TlBiTe2, (11-20) thin film, approx. thickness 11 Å, Sc instead of the outermost Bi | r2SCAN+rVV10 | computed band gap: 0.70 eV
hexagonal Nb3VC2N2(11-20) surface in P-6m2, 9.1 Å thin film | PBE | computed band gap: 0.00 eV
trigonal GaAlAs2(11-20) surface in P3m1, 6.1 Å thin film | HSE06@PBE | computed band gap: 1.55 eV
HfZrSnS6, free-standing 2D crystal | HSEsol | computed band gap: 1.82 eV
orthorhombic HgZn2SeTe2(100) surface in Imm2, 6.4 Å thin film | HSE06@PBE | computed band gap: 2.03 eV
hexagonal LiC6(10-10) surface in P6/mmm, 11.2 Å thin film | PBE | computed band gap: 0.00 eV; vs observed: bulk LiC6 (P6/mmm): band gap = 0 eV (a metal, no gap)
GaN, (10-10) thin film, approx. thickness 8 Å, B instead of the outermost Ga | PBE0@PBE | computed band gap: 4.03 eV
fluorite-type AuAl2(110) surface, 8.6 Å thin film | PBE | computed band gap: 0.00 eV; vs observed: bulk AuAl2 (Fm-3m): band gap = 0 eV (a metal, no gap)